Calculated properties

Cd2ZnSeTe2(010) surface in Imm2, film 8.8 angstroms in thickness / PBE0@PBE / calculated band gap 2.6 eV